Calculated properties

Q: What does DFT (r2SCAN) give for intermetallic Zr2IrAl3 (space group #194)?
A: The average Bader volume of Zr is 15.8 Å3, the average Bader volume of Ir is 34.0 Å3 and the average Bader volume of Al is 12.2 Å3.

Task: estimate the DFT (r2SCAN) result for Mg5Rh6As (space group Immm).
Answer: shortest Rh–As bond length 2.54 Å and shortest Mg–Rh bond length 2.62 Å

Task: estimate the DFT (r2SCAN) result for intermetallic Ti5WAl2 (space group #139).
Answer: Ti 3d PDOS at E_F (states/eV/Ti atom) 0.51, W 5d PDOS at E_F (states/eV/W atom) 0.20 and Al 3p PDOS at E_F (states/eV/Al atom) 0.22

Task: estimate the DFT (r2SCAN) result for intermetallic LaRh2Sn (space group #59).
Answer: per-atom electron population of the occupied Sn(5s) states 1.3, DOS-weighted average of E − E_F over occupied Sn 5s states -8.03 eV, per-atom electron population of the occupied Sn(5p) states 2.7 and DOS-weighted average of E − E_F over occupied Sn 5p states -3.02 eV

Task: estimate the DFT (r2SCAN) result for the strontium indium zirconium oxide Sr2InZrO6 (space group #14) (remark: metallic, and in good metals electrons carry most of the heat).
Answer: Pugh's ratio B/G 2.30, longitudinal sound velocity 6.10 km/s, transverse speed of sound 3.20 km/s, average acoustic velocity 3.58 km/s, Debye characteristic temperature 441 K and minimum lattice contribution to the thermal conductivity 1.2 W m-1 K-1

Task: estimate the r2SCAN shifted to the HSE06 gap result for gallium(III) arsenate (space group #82).
Answer: lowest photon energy with direct absorption coefficient α_dir ≥ 1 μm⁻¹ 6.10 eV, computed excess of the optical onset over the energy gap 0.40 eV, lowest photon energy with direct absorption coefficient α_dir ≥ 10 μm⁻¹ 6.45 eV, direct contribution to the absorption coefficient at 589 nm 0.00 per μm and ideal solar cell efficiency for a 0.5 μm thick absorber with direct absorption only 0.0 %

Q: What does DFT (r2SCAN) give for the strontium cobalt arsenide SrCo6As4 (space group #187)?
A: The plasma energy ħω_p is 2.07 eV, the root-mean-square Fermi velocity is 2.03 ×10⁵ m/s, the interconnect figure of merit ρλ is 25.7 ×10⁻¹⁶ Ω m², the lowest free-carrier plasma energy is 1.02 eV, the largest intraband plasma frequency is 3.27 eV and the resistivity–mean free path product along the best axis is 10.7 ×10⁻¹⁶ Ω m².

Q: What does DFT (r2SCAN) give for NiPd2Zn (space group I4/mmm)?
A: The mean atomic volume is 13.4 Å3/atom.

Task: estimate the r2SCAN+rVV10 result for Pd(AsF6)2 (space group #2).
Answer: mean Bader charge on palladium atoms 1.43 e, mean Bader charge on arsenic atoms 3.25 e and mean Bader charge on fluorine atoms -0.66 e

Task: estimate the DFT (r2SCAN) result for the calcium lanthanum copper germanide CaLaCu2Ge4 (space group #38).
Answer: resistivity × MFP, worst axis 33.1 ×10⁻¹⁶ Ω m²

Q: What does DFT (r2SCAN) give for intermetallic Y3Sc2In3 (space group #71)?
A: The free-carrier plasma energy without interband screening is 2.69 eV, the minimum unscreened plasma energy over polarizations is 1.75 eV, the lowest-energy plasmon is 12.54 eV, the opaque-surface solar absorptance α_sol is 44 %, the VLT (10 nm film) is 23 % and the hyperbolic bandwidth is 0.00 eV.

Task: estimate the r2SCAN+U shifted to the HSE06 gap result for the lithium iron molybdenum oxide Li2Fe2Mo3O12 (space group #60).
Answer: n (E ∥ a, λ = 589 nm) 2.07, n_b(589 nm) 2.02 and refractive index n_c at 589 nm 2.02